Simulation summary

| compound | space group | case | functional | volume per atom [Å3/atom] |
|---|---|---|---|---|
| Mg2PdAl | P4/mmm | -3.6% uniaxial strain along [100] | LAK | 17.2 |